Simulation summary

compound  system  functional  remark  Zr 3d5/2 binding energy (referenced to the vacuum level of the adsorbate-free surface, calibrated to one measured line) [eV]
ZrO₂(1̄11) (monoclinic, hydroxylated, bridging OH at 4.5 nm⁻²)  surface Zr atom (bonded to 8 O; 1.9 Å below the adsorbate-free surface's top heavy atom) beside intact adsorbed BCl3, coverage 0.75 × 10¹⁴ cm⁻²  HSE06 ΔSCF on r2SCAN+rVV10 geometries  its lab check passed, but had no case like this; its calibration, in a metal, may not carry over; a bond of the surface opens; less sure for a transition metal in a compound  186.33